r2SCAN run on CdZnTe2 (space group Pmn21), +2% biaxial strain in the (001) plane, other dimensions held finished: mean distance to the nearest neighbour = 2.726 Å, shortest distance from Zn to its first shell of neighbours = 2.679 Å, longest distance from Zn to its first shell of neighbours = 2.730 Å
PBEsol run on Li2PdAl (space group F-43m), on the lattice of Li2AgAl finished: mean distance to the nearest neighbour = 2.704 Å, mean distance from the Pd site to its 8 nearest neighbours = 2.704 Å
r2SCAN+rVV10 run on germanium monohydride (space group P-3m1, trigonal), lattice fixed to that of SiH finished: mean distance to the nearest neighbour = 1.530 Å, mean distance from the Ge site to its first shell of neighbours = 1.530 Å
PBE run on PtNi3AuZn3 (space group P-4m2, tetragonal), +1.6% (100) biaxial strain, out-of-plane dimension fixed finished: mean distance to the nearest neighbour = 2.675 Å, shortest distance from Pt to its first shell of neighbours = 2.686 Å, longest distance from Pt to its first shell of neighbours = 2.734 Å